crystal, space group, system, functional, result
BiLaNa2Te4, No. 10, -, r²SCAN, lattice constant a 7.915 Å; lattice constant b 4.570 Å; lattice constant c 7.974 Å
Ta2W2Se7Te, Pm, "Fe substituting for Ta (next to 5 Se and 1 Te), 1 in 4", r2SCAN+rVV10, lattice constant a 5.864 Å; lattice constant b 3.385 Å; lattice constant c 13.18 Å; mean distance from the doped site to its 6 nearest neighbours 2.556 Å; change in volume per atom -1.213 %
Ge5Si7, No. 6, "Sb substitutional on Ge (site 1 of 5), on 1 of 10 sublattice sites", r²SCAN, lattice constant a 5.549 Å; lattice constant b 3.951 Å; lattice constant c 11.79 Å; mean distance from the doped site to its 4 nearest neighbours 2.602 Å; change in volume per atom 1.735 %
MoK3O3F3, No. 146, "Cl substitutional on O, on 1 of 12 sublattice sites", HSE06, lattice constant a 6.265 Å; lattice constant c 15.76 Å; mean distance from the doped site to its nearest neighbour 2.453 Å; change in volume per atom 3.118 %
Al5InN3P3, No. 156, "Si substitutional on N (site 1 of 3), on 1 of 12 sublattice sites", PBEsol, lattice constant a 3.551 Å; lattice constant c 17.66 Å; mean distance from the doped site to its 4 nearest neighbours 2.323 Å; change in volume per atom 3.519 %
PdCs2H2, No. 139, -, r²SCAN, lattice constant a 4.496 Å; lattice constant c 13.37 Å
Al3IrTi, No. 221, -, r²SCAN, lattice constant a 6.128 Å
Pb2CdS3, P-3m1, "Te substituting for S (next to 3 Cd and 3 Pb), 1 in 27", r²SCAN, lattice constant a 4.118 Å; lattice constant c 10.11 Å; mean distance from the doped site to its 6 nearest neighbours 3.049 Å; change in volume per atom 1.419 %